DFT results

At the TASK level, substitutional aluminum on the silicon site in the vicinity of the polar-face 4H-SiC/SiO₂ interface (5.9 Å into 4H-SiC from interface 1 (Si face, (0001), 4H-SiC/SiO₂), site bonded to 4 C) (remark: one site in one model; the same calculation in HSE06 missed its lab check) shows a thermodynamic charge-state transition energy (0/-1) measured from the valence band top of 4H-SiC of 0.24 eV.